Computed values

Within HSE, ordered BaCd0.5Zn0.5OS(11-20) surface (P3m1) (8.2-Å-thick slab) is found to have an ionisation energy of 5.11 eV. Within r²SCAN, ordered Ga0.4Al0.6N(110) surface (I4/mmm) (8.2-Å-thick slab) is found to have an ionisation energy of 4.67 eV. Within BEEF-vdW, ordered CdS0.6Se0.2Te0.2(010) surface (Imm2) (8.5-Å-thick slab) is found to have an ionisation energy of 5.55 eV. Within r²SCAN, Al2C(11-20) surface (P63/mmc) (9.3-Å-thick slab) is found to have an ionisation energy of 4.18 eV. Within r2SCAN+D3(BJ), a free-standing 2D crystal of Sb6STe8 (Cm) (2-layer) (remark: doubtful) is found to have an ionisation energy of 5.14 eV. Within r²SCAN, InGa3Al2N6(100) surface (C2) (9.6-Å-thick slab) is found to have an ionisation energy of 5.89 eV. The (100) surface of Na2CdSnS4 (I-4) (16.1 Å film) was studied in sX-LDA, where its ionisation energy equals 6.63 eV. anticotunnite Li2S(010) surface (9.4-Å-thick slab) was studied in rMGGAC, where its ionisation energy equals 5.41 eV. Within TM, antifluorite Rb2O(110) surface (Fm-3m) (14.2-Å-thick slab) is found to have an ionisation energy of 2.18 eV. Within r2SCAN+D3(BJ), AuAsO4(100) surface (I-4) (15.1-Å-thick slab) is found to have an ionisation energy of 8.23 eV. Within SG4, Cd2HgSe2Te(010) surface (Cm) (11.0-Å-thick slab) is found to have an ionisation energy of 5.25 eV. Within r²SCAN, ordered Hg0.5Zn0.5S(010) surface (Cm) (3.9-Å-thick slab) is found to have an ionisation energy of 6.00 eV. The (11-20) surface of GaB2P2Sb (P3m1) (3.6 Å film) was studied in r2SCAN+D4, where its ionisation energy equals 5.53 eV. Within HSE, anti-Ruddlesden-Popper Na4OI2(100) surface (9.3-Å-thick slab) is found to have an ionisation energy of 5.28 eV. The (10-10) surface of Pb6Se5Te (P-3m1) (7.5 Å film) was studied in HSEsol, where its ionisation energy equals 5.44 eV. The (100) surface of Ca4PbTe5 (I4/mmm) (9.0 Å film) was studied in HSE12, where its ionisation energy equals 5.13 eV. Within HSE, PdNiF6(11-20) surface (R-3) (4.9-Å-thick slab) is found to have an ionisation energy of 10.40 eV. The (010) surface of Cs2Pb2STe2 (C2/m) (13.1 Å film) was studied in GGA-PBEsol, where its ionisation energy equals 3.28 eV. A free-standing 2D crystal of Hf2Sn3S9Se (Cm) (layer count 1) was studied in HSEsol, where its ionisation energy equals 6.93 eV. Within r2SCAN+rVV10, ScBiO3(001) surface (P21/c) (7.5-Å-thick slab) is found to have an ionisation energy of 6.00 eV. Within r²SCAN, BaTa2O6(11-20) surface (P-31m) (5.3-Å-thick slab) is found to have an ionisation energy of 6.55 eV. Within sX-LDA, a (11-20) thin film of ZnAlPS (with a thickness of about 13 Å, orientation given in the ordered crystal's own axes) is found to have an ionisation energy of 6.34 eV. In2GaAs2Sb(100) surface (I-4m2) (8.6-Å-thick slab) was studied in r²SCAN, where its ionisation energy equals 4.78 eV. A free-standing 2D crystal of ordered PtS0.5Te1.5 was studied in sX-LDA, where its ionisation energy equals 5.06 eV.